Simulation summary

Ta2HfC2 (space group #70)
functional: r2SCAN
magnetic moment per atom: 0.00 μB per atom

Cs2MgGeTe4 (space group Fddd)
functional: r2SCAN+rVV10
magnetic moment per atom: 0.00 μB per atom

InNaSe2 (space group #122)
functional: r2SCAN
magnetic moment per atom: 0.00 μB per atom

Nb3S4 (space group P63/m)
functional: r2SCAN+rVV10
magnetic moment per atom: 0.00 μB per atom

NiAc2Si (space group #38)
functional: r2SCAN
magnetic moment per atom: 0.00 μB per atom

silver antimony diselenide (space group #62)
functional: r2SCAN+D4
magnetic moment per atom: 0.00 μB per atom

KCs2 (space group #136)
functional: r2SCAN
magnetic moment per atom: 0.00 μB per atom

CsZr3InSb4 (space group P6/mmm)
functional: r2SCAN+rVV10
magnetic moment per atom: 0.00 μB per atom

Nb14Zr2Ba3K2O23F2 (space group #139)
functional: r2SCAN
magnetic moment per atom: 0.00 μB per atom

ScNb2Tc2 (space group I4/mmm)
functional: r2SCAN
magnetic moment per atom: 0.00 μB per atom

IrCu2O3 (space group #12)
functional: r2SCAN
magnetic moment per atom: 0.17 μB per atom

GaTl2Ni5 (space group #139)
functional: r2SCAN
remark: the magnetic order is undecided
magnetic moment per atom: 0.20 μB per atom

LiSb3O8 (space group P21/c)
functional: r2SCAN
magnetic moment per atom: 0.00 μB per atom

Li2MgFe2Ti5N10 (space group Cm)
functional: r2SCAN
magnetic moment per atom: 0.00 μB per atom

V9Hg2B16 (space group Immm)
functional: r2SCAN
magnetic moment per atom: 0.00 μB per atom

AgHf16C12S8 (space group #164)
functional: r2SCAN
magnetic moment per atom: 0.00 μB per atom